formula; symmetry; method; remark; enthalpy of formation [eV atom⁻¹]
Sc₄PtNi₃; R-3m, #166; MACE-MPA-0 (machine-learned potential); -; -0.70
Hf₂MoWO₁₀; Pm, #6; DFT-PBEsol; -; -2.60
SnGe₂; Imma, #74; MACE-MPA-0 (machine-learned potential); -; 0.05
ZrSe₅; Cmcm, #63; r²SCAN+D3(BJ); -; -0.79
Rb₂TiBrCl₅; I4mm, #107; PET-OMat-S (machine-learned potential); -; -1.94
Cu₅Sn; R32, #155; DFT-PBEsol; -; 0.01
InGa₄BP₆; Cm, #8; r²SCAN-L; doubtful: it includes the strain energy of another functional's geometry; -0.31
Cu₃AlGa₂Te₆; P31m, #157; OFR2; doubtful: it includes the strain energy of another functional's geometry; -0.24